* orthorhombic Lu3B2C3 (Cmcm): DFT (r2SCAN) energy of formation -0.64 eV/atom
* orthorhombic Al2Ca2O5 (Pmc21): hybrid DFT (HSE06) calculated band gap 5.10 eV
* trigonal Ni3PbO6 (P-31m): r2SCAN+U largest atomic moment 1.65 μB, magnetisation 0.00 T, lead of parallel spins over the best other order -35 meV per magnetic atom
* rhombohedral PtCa4O6 (R-3c): DFT (r2SCAN) density 5.34 g/cm³, energy above competing phases 5 meV/atom, cohesive energy 5.40 eV/atom
* tetrarooseveltite (BiAsO4): DFT (r2SCAN) density 7.60 g/cm³, energy above competing phases -136 meV/atom, cohesive energy 4.18 eV/atom; vs experiment: density 7.64 g/cm³ (tetrarooseveltite, scheelite type, from X-ray cell)
* orthorhombic Li3PO2F4 (Ama2), compare: mixture: DFT (PBEsol) volume in PBEsol 12.40 Å³ per atom, formation energy in PBEsol -2.655 eV per atom
* rhombohedral ZnBe5Zr3 (R32): DFT (r2SCAN) shear modulus 91.4 GPa, Young's modulus 219 GPa
* tetragonal Cd3LiKS4 (I-4m2): HSEsol calculated least direct gap 2.00 eV, density 3.91 g/cm³, energy above competing phases 157 meV/atom
* α-Gd2S3: r2SCAN+rVV10 largest atomic moment 6.99 μB, magnetisation 0.00 T, lead of parallel spins over the best other order -3 meV per magnetic atom
* orthorhombic PtEuSi2 (Cmcm): DFT (r2SCAN) density 8.75 g/cm³, energy above competing phases -2 meV/atom, cohesive energy 5.25 eV/atom, states at Fermi level 0.54 per eV per atom
* triclinic PbC6ClF (P1): r2SCAN+rVV10 shear modulus 49 GPa, Young's modulus 123 GPa
* tetragonal Ta2SrO6 (P4/mmm), ion: Li, by: interstitial: the learned potential PET-MAD (on structures that it relaxed and DFT didn't) migration barrier for interstitial Li, by a learned potential 0.23 eV, migration barrier for interstitial Li in all three directions, by a learned potential 3.37 eV